With PBEsol, we obtain for Ga(Ni) in ZnNi₃O₄ (space group R3̄m, rhombohedral) (1 in 12) (remark: doubtful: the moment doesn't fit the electron count, so bands are partly filled on this k-mesh) a net spin moment of the cell of 1.474 μB and a largest spin moment on one atom of 1.278 μB. With LDA, we obtain for a neutral F interstitial in α-quartz GeO2 (space group P3221) (27-atom cell) a net spin moment of the cell of 1 μB and a largest spin moment on one atom of 0.525 μB. With r2SCAN+D4, we obtain for N(O) (site 3 of 3) in SiO₂ (space group Ima2, orthorhombic) (12.5% N) a net spin moment of the cell of 1 μB and a largest spin moment on one atom of 0.575 μB. With r²SCAN, we obtain for Ni(Fe) (site 2 of 2) in LaBiFe₂O₆ (space group R3, rhombohedral) (1 in 6) a net spin moment of the cell of 2 μB and a largest spin moment on one atom of 3.956 μB.